Simulation summary

Calculations on Mn2Fe3Ni3 (space group Pmm2, orthorhombic) with r2SCAN yield a bulk elastic modulus of 161 GPa.
Calculations on HfSi2O6 (space group C2/c, monoclinic) with r2SCAN yield a bulk elastic modulus of 106 GPa.
With r2SCAN+rVV10, we obtain for La7Te8 (space group Fm-3m, cubic) a bulk elastic modulus of 51 GPa.
With r2SCAN, we obtain for Co3Be17Al4 (space group P-43m, cubic) a bulk elastic modulus of 147 GPa.
Calculations on LiFe2Ru6Al3 (space group Immm, orthorhombic) with r2SCAN yield a bulk elastic modulus of 206 GPa.
With r2SCAN+rVV10, we obtain for Cs2HgCd4SnSe8 (space group C2/c, monoclinic) a bulk elastic modulus of 30 GPa.
Calculations on FeMoO3 (space group R32) with r2SCAN+U yield a bulk elastic modulus of 207 GPa.
Calculations on WBSe3 (space group R-3m, rhombohedral) with r2SCAN+rVV10 yield a bulk elastic modulus of 52 GPa.
With r2SCAN, we obtain for CoMn2N3 (space group Imm2) a bulk elastic modulus of 159 GPa.
Calculations on NaMgB4 (space group P6/mmm) with r2SCAN yield a bulk elastic modulus of 116 GPa.
Calculations on Ba3Zn7O10 (space group Cmc21, orthorhombic) with r2SCAN yield a bulk elastic modulus of 90 GPa.
Calculations on RbKPt (space group Pnma, orthorhombic) with r2SCAN+rVV10 yield a bulk elastic modulus of 19 GPa.
With r2SCAN+U, we obtain for ZnNiO3 (space group R-3, rhombohedral) a bulk elastic modulus of 201 GPa.
With r2SCAN, we obtain for cubic perovskite SrTaO3 (space group Pm-3m) a bulk elastic modulus of 201 GPa.
Calculations on KCuTe4 (space group P212121, orthorhombic) with r2SCAN yield a bulk elastic modulus of 17 GPa.
With r2SCAN+U, we obtain for Na2VHO2 (space group C2/m) a bulk elastic modulus of 84 GPa.